Computed values

PET-OMAD-S (machine-learned potential) predicts that ordered Zr₀.₇₅Ti₀.₂₅TaSi [#38] has a G_VRH of 51.49 GPa, a VRH Young's modulus of 138.9 GPa, a maximum zone-centre phonon frequency ω_max of the modelled cell of 363.9 1/cm, a Hill-averaged Poisson ratio of 0.348, an isotropic aggregate VP of 4.907 km s⁻¹ and a S-wave velocity of the polycrystalline material of 2.367 km s⁻¹.
HSE06 predicts that B3AlN3As [Cm] has a G_VRH of 182.0 GPa, a VRH Young's modulus of 436.3 GPa, a Hill-averaged Poisson ratio of 0.199, a Vickers hardness (empirical model) of 27.48 GPa, an isotropic aggregate VP of 10.73 km s⁻¹ and a S-wave velocity of the polycrystalline material of 6.584 km s⁻¹.
PET-MAD-S 1.6+D3(BJ) (machine-learned potential) predicts that KTaF6 [R-3m] has a G_VRH of 9.77 GPa, a VRH Young's modulus of 26.07 GPa, a ΔE (vs. R-3 phase) of -31.11 meV per atom, a Hill-averaged Poisson ratio of 0.335, an isotropic aggregate VP of 2.912 km s⁻¹ and a S-wave velocity of the polycrystalline material of 1.452 km s⁻¹.
PET-OMat-S (machine-learned potential) gives ordered Hf₀.₅Zr₀.₅IrAs [#115] a G_VRH of 58.47 GPa, a VRH Young's modulus of 157.2 GPa, an elastic stiffness c11 of 251.9 GPa, an elastic stiffness c12 of 115.2 GPa, an elastic stiffness c13 of 138.1 GPa and an elastic stiffness c33 of 228.2 GPa.
SevenNet-0 (machine-learned potential) predicts that CsCO₃ [#167] has a G_VRH of 3.96 GPa, a VRH Young's modulus of 10.78 GPa, an elastic stiffness c11 of 20.00 GPa, an elastic stiffness c12 of 9.79 GPa, an elastic stiffness c13 of 11.05 GPa and an elastic stiffness c33 of 14.65 GPa.
PET-OMAD-S (machine-learned potential) gives AuCs₃SeS [#161] a G_VRH of 5.29 GPa, a VRH Young's modulus of 14.31 GPa, an elastic stiffness c11 of 22.85 GPa, an elastic stiffness c12 of 13.49 GPa, an elastic stiffness c13 of 11.67 GPa and an elastic stiffness c33 of 25.38 GPa.
PET-OMat-S (machine-learned potential) predicts that AuAgRh₄La₄ [#12] has a G_VRH of 16.78 GPa, a VRH Young's modulus of 46.78 GPa, a maximum zone-centre phonon frequency ω_max of the modelled cell of 174.3 1/cm, a formation energy referenced to the Cmmm phases of La₂Rh₂Au and La₂Rh₂Ag of 0.907 meV per atom, a Hill-averaged Poisson ratio of 0.394 and an isotropic aggregate VP of 3.283 km s⁻¹.
PET-MAD-S 1.6 (machine-learned potential) gives Ca4Se3Te [I4/mmm] a G_VRH of 32.60 GPa, a VRH Young's modulus of 79.60 GPa, an elastic stiffness c11 of 104.3 GPa, an elastic stiffness c12 of 18.63 GPa, an elastic stiffness c13 of 18.73 GPa and an elastic stiffness c33 of 107.1 GPa.